Simulation summary

Compound	Symmetry	Case	Theory	Remark	Result
HfAl	Cmcm	Hf on Al's site paired with interstitial Al, lowest such form found	r2SCAN + dilute-defect thermodynamics	not checked against measurements	apparent activation energy of defect formation at 300 °C in the perfectly stoichiometric compound 4.06 eV; effective formation energy at 300 °C with 0.2 at.% excess Al 4.73 eV; effective formation energy at 300 °C with 0.2 at.% excess Hf 3.39 eV
YSi	Cmcm	Si vacancy	RPBE + dilute-defect thermodynamics	the same calculation in r2SCAN missed its lab check on diffusion in compounds	apparent activation energy of defect formation at 300 °C in the perfectly stoichiometric compound 1.92 eV; effective formation energy at 300 °C with 0.2 at.% excess Si 3.18 eV; effective formation energy at 300 °C with 0.2 at.% excess Y 0.00 eV
Ti5Si3	P63/mcm	interstitial Si, in an open site, not as a dumbbell, lowest such form found	r2SCAN + dilute-defect thermodynamics	not checked against measurements; uses lower magnetic states in which it wasn't relaxed	apparent activation energy of defect formation at 300 °C in the perfectly stoichiometric compound 1.61 eV; effective formation energy at 300 °C with 0.2 at.% excess Si 0.00 eV; effective formation energy at 300 °C with 0.2 at.% excess Ti 2.61 eV
Ni2Al3	P-3m1	Ni_Al center, 1-fold Wyckoff position with site symmetry -3m.	r2SCAN + dilute-defect thermodynamics	not checked against measurements	apparent activation energy of defect formation at 300 °C in the perfectly stoichiometric compound 2.89 eV; effective formation energy at 300 °C with 0.2 at.% excess Al 3.46 eV; effective formation energy at 300 °C with 0.2 at.% excess Ni 1.95 eV
W5Si3	I4/mcm	Va_W center, 4-fold Wyckoff position with -42m site symmetry	PBEsol + dilute-defect thermodynamics	the same calculation in r2SCAN missed its lab check on diffusion in compounds	apparent activation energy of defect formation at 300 °C in the perfectly stoichiometric compound 0.58 eV; effective formation energy at 300 °C with 0.2 at.% excess Si 0.02 eV; effective formation energy at 300 °C with 0.2 at.% excess W 0.80 eV
Al3Zr	I4/mmm	Zr on Al's site paired with interstitial Al, most stable of the geometries considered, tetragonal D0_23 (tI16) lattice	PBEsol + dilute-defect thermodynamics	not checked against measurements	apparent activation energy of defect formation at 300 °C in the perfectly stoichiometric compound 3.75 eV; effective formation energy at 300 °C with 0.2 at.% excess Al 5.17 eV; effective formation energy at 300 °C with 0.2 at.% excess Zr 2.56 eV
RuSi	Pm-3m	Va_Ru center	PBEsol + dilute-defect thermodynamics	the same calculation in r2SCAN missed its lab check on diffusion in compounds	apparent activation energy of defect formation at 300 °C in the perfectly stoichiometric compound 0.84 eV; effective formation energy at 300 °C with 0.2 at.% excess Ru 1.68 eV; effective formation energy at 300 °C with 0.2 at.% excess Si 0.00 eV
ScAl	Pm-3m	Sc_Al center	PBEsol + dilute-defect thermodynamics	not checked against measurements	apparent activation energy of defect formation at 300 °C in the perfectly stoichiometric compound 0.94 eV; effective formation energy at 300 °C with 0.2 at.% excess Al 1.94 eV; effective formation energy at 300 °C with 0.2 at.% excess Sc 0.00 eV
CaSi	Cmcm	Ca_Si center	r2SCAN + dilute-defect thermodynamics	not checked against measurements; uses lower magnetic states in which it wasn't relaxed	apparent activation energy of defect formation at 300 °C in the perfectly stoichiometric compound 3.43 eV; effective formation energy at 300 °C with 0.2 at.% excess Ca 0.62 eV; effective formation energy at 300 °C with 0.2 at.% excess Si 5.75 eV
LaSi2	I4_1/amd	La_Si center	RPBE + dilute-defect thermodynamics	not checked against measurements	apparent activation energy of defect formation at 300 °C in the perfectly stoichiometric compound 5.52 eV; effective formation energy at 300 °C with 0.2 at.% excess La 3.36 eV; effective formation energy at 300 °C with 0.2 at.% excess Si 6.67 eV
ScSi	Cmcm	Si vacancy	r2SCAN + dilute-defect thermodynamics	this method missed its lab check on diffusion in compounds	apparent activation energy of defect formation at 300 °C in the perfectly stoichiometric compound 2.12 eV; effective formation energy at 300 °C with 0.2 at.% excess Sc 0.00 eV; effective formation energy at 300 °C with 0.2 at.% excess Si 3.61 eV
Al3Li	Pm-3m	Li_Al center	RPBE + dilute-defect thermodynamics	not checked against measurements	apparent activation energy of defect formation at 300 °C in the perfectly stoichiometric compound 0.25 eV; effective formation energy at 300 °C with 0.2 at.% excess Al 0.31 eV; effective formation energy at 300 °C with 0.2 at.% excess Li 0.19 eV